Simulation summary

Calculations on the sodium yttrium oxide NaYO2 (C2/c) with r²SCAN yield an inverse volume compressibility of 95.4 GPa. With r²SCAN, we obtain for intermetallic La3Mg4Sn4 (Immm) an inverse volume compressibility of 50.3 GPa.